First-principles data

At the r²SCAN ΔSCF level, a Ga atom (with a share of the trapped electrons; neighbours O at 1.86, 1.91 and 1.91 Å; nearest metal Zn at 2.49 Å; 1.87 Å from the defect) at an O vacancy (charge 0; the missing O was bonded to 1 Ga and 2 Zn; nearest metals Zn at 1.7 Å, Ga at 1.9 Å, Zn at 2.5 Å, Zn at 3.3 Å and Ga at 3.8 Å) in a-InGaZnO₄ at a low density of 5.53 g/cm³ (remark: not checked against measurements; a learned potential made the glass; it may ionize in a larger cell) shows a gallium 2p core-level binding energy minus its mean value in the film without defects of -1.22 eV.